Calculated properties

Ti2Ru3Al (P4/mmm), (110) surface, 8.6 Å film / DFT (r2SCAN) / surface energy: 2.70 J/m²
(100)-oriented MgPdGa surface (I4mm, No. 107), 4.9 Å thick film / DFT (r2SCAN) / surface energy: 1.41 J/m²
α-Ga2O3 (R-3c), (0001) surface, 9.0 Å film / MACE-MPA-0 (machine-learned potential) / surface energy: 0.98 J/m²
(001)-oriented HgCd$_2$ surface (I4/mmm, No. 139), 13.0 Å thick film / CHGNet 0.3.0 (machine-learned potential) / surface energy: 0.16 J/m²
(110)-oriented FeRh$_2$Al$_3$ surface (P4/mmm, No. 123), 6.2 Å thick film / hybrid DFT (HSE06) (remark: doubtful: it includes the strain energy of another functional's geometry) / surface energy: 1.69 J/m²
(001)-oriented Ti$_5$O$_2$ surface (C2/c, No. 15), 10.7 Å thick film / MACE-MPA-0 (machine-learned potential) / surface energy: 1.86 J/m²
(11$\bar{2}$0)-oriented AlGaN$_2$ surface (P3m1, No. 156), 6.3 Å thick film / WC (remark: doubtful: it includes the strain energy of another functional's geometry) / surface energy: 2.25 J/m²
(100)-oriented Sr$_4$PbSe$_5$ surface (I4/m, No. 87), 19.6 Å thick film / DFT (r2SCAN) / surface energy: 0.50 J/m²
(100)-oriented Zn$_2$SnSiAs$_4$ surface (I$\bar{4}$2m, No. 121), 8.5 Å thick film / hybrid DFT (HSE06) / surface energy: 0.81 J/m²
(11$\bar{2}$0)-oriented HfCuZn surface (P$\bar{6}$m2, No. 187), 8.6 Å thick film / DFT (r2SCAN) / surface energy: 1.96 J/m²
(100)-oriented TiAl$_5$ surface (C2/m, No. 12), 11.7 Å thick film / hybrid DFT (HSE06) (remark: doubtful: it includes the strain energy of another functional's geometry) / surface energy: 1.07 J/m²
YMnAu4 (P4/mmm), (110) surface, 10.0 Å film / hybrid DFT (HSE06) (remark: doubtful: it includes the strain energy of another functional's geometry) / surface energy: 0.86 J/m²
(10$\bar{1}$0)-oriented Ni$_3$Cu$_5$In$_4$ surface (P$\bar{3}$m1, No. 164), 3.7 Å thick film / PET-OMat-S (machine-learned potential) / surface energy: 1.05 J/m²
(110)-oriented Ti$_2$NbIn surface (Fm$\bar{3}$m, No. 225), 4.6 Å thick film / MS-PBEl (remark: doubtful: it includes the strain energy of another functional's geometry) / surface energy: 1.79 J/m²
(110)-oriented LaPt$_3$Al$_2$ surface (Cmcm, No. 63), 12.7 Å thick film / DFT-PBEsol / surface energy: 1.65 J/m²
(100)-oriented ZrCuGeAs surface (P4/nmm, No. 129), 5.5 Å thick film / optPBE-vdW (remark: doubtful: it includes the strain energy of another functional's geometry) / surface energy: 1.59 J/m²